Calculated properties

Crystal  Symmetry  Method  Average volume per atom [Å3/atom]
LiSn2Cl5  P1  hybrid DFT (HSE06)  29.8
GaZn3  R-3m  PET-OMat-S (machine-learned potential)  16.1
TiMo2HfN2  Pm  r2SCAN+SOC  12.7
TiTa2Nb3C3  R3  hybrid DFT (HSE06)  13.7
Ga2AgNaTe4  I-4  SCAN  32.0
AlGa2NP2  Imm2  PET-OMat-S (machine-learned potential)  17.1
Rh4TiHf3As4  P-43m  PET-OMat-S (machine-learned potential)  18.3
Sn2Cu2Sr  C2/m  r2SCAN+SOC  22.3